Computed values

| Crystal | Symmetry | Case | Method | Volume [Å³ per atom] |
|---|---|---|---|---|
| rhombohedral WPtNi2Al4 | R3m, rhombohedral | - | PET-OMAD-S (machine-learned potential) | 13.2 |
| FeCo2Pt4Ni | P2/m | -0.5% biaxial strain in the (100) plane | EAM (force field) | 12.8 |